First-principles data

Ba$_6$AlGaO$_{10}$ (space group I$\bar{4}$2m) was studied in AM05 (remark: doubtful: it includes the strain energy of another functional's geometry), where its mixing energy relative to Ba$_3$AlO$_5$ and Ba$_3$GaO$_5$ in the I4/mcm structure equals 0.792 meV atom⁻¹.